At the HSE06@PBE level, MgCd2Zn3O6 (Cm) (+3.6% biaxial strain in the (100) plane, other dimensions held) shows a calculated band gap Eg of 2.01 eV.